Q: What does r²SCAN+rVV10 give for a (001) slab of AlKTe₂ in #15 (against: water)?
A: The ionization potential (semilocal DFT) is 4.99 eV and the electron affinity Eea calculated with a semilocal XC functional is 2.50 eV.

Task: estimate the r²SCAN+rVV10 result for the (102) surface of defect chalcopyrite ZnGa2Se4 in I-4 (atoms: as cut).
Answer: ionization potential (semilocal DFT) 5.73 eV and electron affinity Eea calculated with a semilocal XC functional 3.68 eV

Task: estimate the r²SCAN+rVV10 result for the (10-10) surface of LiNbO3-type ZnSnO3 in R3c.
Answer: ionization potential (semilocal DFT) 7.00 eV and electron affinity Eea calculated with a semilocal XC functional 5.00 eV

Task: estimate the r2SCAN result for a (110) slab of Ta₂AlO₆ in #136 (against: water).
Answer: ionization potential (semilocal DFT) 4.27 eV and electron affinity Eea calculated with a semilocal XC functional 3.55 eV

Q: What does r²SCAN+rVV10 give for the (010) surface of AgZnGaTe3 in Cc (against: TiO2)?
A: The ionization potential (semilocal DFT) is 4.96 eV and the electron affinity Eea calculated with a semilocal XC functional is 4.31 eV.

Task: estimate the r²SCAN+rVV10 result for a (110) slab of Al₂SiTe in #122 (atoms: as cut).
Answer: ionization potential (semilocal DFT) 4.99 eV and electron affinity Eea calculated with a semilocal XC functional 3.76 eV

Task: estimate the r²SCAN+rVV10 result for a (011̄2) slab of zinc hexafluorosilicate in #148 (against: GaN).
Answer: ionization potential (semilocal DFT) 10.52 eV and electron affinity Eea calculated with a semilocal XC functional 3.70 eV

Q: What does r²SCAN+rVV10 give for a (011) slab of Ba₂SiTe₂S₂ in #11 (remark: about 0.7 eV more on a face of like energy; the crystal distorts in a learned potential)?
A: The ionization potential (semilocal DFT) is 4.41 eV and the electron affinity Eea calculated with a semilocal XC functional is 2.66 eV.